{"formula": "diamond cubic silicon", "case": "N on a lattice site paired with interstitial O (N_Si–O_i), charge 0, spin 1/2, about C1 symmetry, nucleus: Si with 4 Si at 2.35 to 2.36 Å, 3.73 Å from the atom with the most spin", "xc": "r2SCAN on HSE06 geometries", "remark": "the isotropic part lacks core polarization", "isotropic ²⁹Si hyperfine coupling a [MHz]": -34.6, "axial ²⁹Si hyperfine coupling b (A∥ = a + 2b) [MHz]": -3.99}